Simulation summary

1. trinickel aluminide (Ni$_3$Al) (Pm$\bar{3}$m), V_Ni–I complex, 11 Ni and 1 Al neighbouring I, after migration of one Al from its own sublattice to that of Ni: DFT-r2SCAN (remark: run without spin, though r2SCAN would give the crystal moments) shortest I-Ni distance 2.44 Å, shortest I-Al distance 2.77 Å, distance of I from the nearest ideal Al site (a vacated one) 0.18 Å